DFT results

wurtzite AlP [P63mc], +3.38% shear strain between [11-20] and [0001] by GFN1-xTB (tight binding) → total energy per atom referenced to zero strain 2.365 meV per atom, shear stress 1.043 GPa
MgZn2O3 [P3m1] by DFT (PBEsol) → ΔHf -1.90 eV per atom
kyawthuite (bismuth antimonate) [C2/c], +1% (001) biaxial strain by DFT (PBEsol) → calculated lowest direct bandgap 2.625 eV
Hf2S3Se, sheet, +3% uniaxial strain in its plane, at right angles to a shortest lattice vector, other dimensions held by RPBE → total energy per atom referenced to zero strain 7.672 meV per atom, 2D uniaxial stress σ (positive in tension) 2.086 N/m
Al₂GeSiO₇ [Cm] by HSE06@PBE → calculated energy band gap 5.31 eV
Zn₅S₃Se₂ [R3m], +2% strain along the [11̄00] axis, no transverse cell relaxation by Stillinger-Weber (force field) → total energy per atom referenced to zero strain 3.233 meV per atom, uniaxial normal stress (compression negative) 2.438 GPa
Ca₃YCrO₆ [R3̄c] by PBE+U → magnetic moment 0.00 μB per atom
In2O [Pn-3m] by rVV10 → density of states within about 0.2 eV of the Fermi energy 0.592 states/eV per atom